First-principles data

Sc3Sb2Te [#12], (010) face, film thickness 12.3 Å by DFT-PBEsol → computed E_g 0.0 eV